Computed values

| Crystal | Symmetry | System | Functional | Remark | Result |
|---|---|---|---|---|---|
| La3Ga5GeO14 | P3 | - | r2SCAN | - | largest coupling of a longitudinal thickness vibration 0.6 %; largest longitudinal piezoelectric strain coefficient 5.5 pC/N; largest longitudinal piezoelectric stress coefficient 0.46 C/m²; largest transverse coefficient e31,f of a clamped film 0.73 C/m²; largest longitudinal piezoelectric voltage coefficient 33.0 mV m/N; largest harvesting figure e31,f²/ε 3.3 GPa |
| In2AlP3 | I-4m2 | bands: hse06, direction: fastest, kelvin: 600, field: 100, length: 50, height: 0.02 | ensemble Monte Carlo (on r²SCAN's valleys corrected by HSE06, with an input set by hand) | with an input chosen by hand | electron mobility along the field by Monte Carlo at 600 K 160 cm²/(V s) |
| BeS5Zn4 | No. 82 | - | r2SCAN | - | density 3.87 g/cm³; energy above competing phases 9 meV/atom; cohesive energy 3.45 eV/atom |
| Sr5Zn6 | Cmmm | - | r2SCAN | - | bulk modulus 28 GPa |